Within DFT (r2SCAN), Na7Al3O8 (space group P-1) is found to have a bulk modulus K of 68 GPa.